Simulation summary

amorphous SiO₂ with a surface OH density of 4.1 nm⁻², band of the rock of CH3 bonded to N (mixed with the antisymmetric N-C stretch of CH3 bonded to N; the 2nd highest in wavenumber of 4 such; 2 modes per cell) at the reacting site before the step O-H* + O-SiMe2(NMe2)* → (O)2SiMe2* + HNMe2 (earlier: SiMe2(NMe2)2 binds at O-H and loses NMe2 as HNMe2), 1.5 nm² cell by r2SCAN+rVV10 (remark: such values missed their lab check in r2SCAN+rVV10; one small patch, and a learned potential made the glass) → lowest harmonic normal-mode frequency within the band 1167 1/cm, ν̃_harm of the band's highest-wavenumber component 1178 1/cm, ω_harm for an E-field along the surface normal 1168 1/cm, infrared absorption wavenumber (harmonic approx., in-plane field) 1175 1/cm